Calculated properties

At the PET-OMat-S (machine-learned potential) level, Sc$_2$ZrPdPt$_2$ (space group C2/c) (remark: doubtful: the cell and its end members may not have kept one structure) shows a ΔH$_{mix}$ relative to Sc$_2$ZrPt$_3$ (Immm) and Sc$_2$ZrPd$_3$ (Immm) of 2.904 meV atom⁻¹.